{"formula": "SrMnAsF", "sg": "P4/nmm, No. 129", "case": "(101) surface, top layer Sr, then MnF", "xc": "r2SCAN", "surface energy γ [J/m²]": 0.87}
{"formula": "Cu2Ga2Se3S", "sg": "C2, No. 5", "case": "(001) surface, top layer Cu, then Se, from the bulk band edges", "xc": "r2SCAN", "ionisation energy [eV]": 5.02}
{"formula": "YBiCu2O2S2", "sg": "P4mm, No. 99", "case": "(100) surface, top layer BiCuOS, then YCuOS and, on the other side, top layer YCuOS, then BiCuOS", "xc": "r2SCAN", "mean E_surf [J/m²]": 0.76, "mean tensile surface stress averaged over in-plane directions [N/m]": -0.7}
{"formula": "CaIrZn2", "sg": "Cmcm, No. 63", "case": "(100) surface, top layer CaIrZn2, then CaIrZn2", "xc": "r2SCAN", "mean in-plane tensile surface stress [N/m]": 1.3}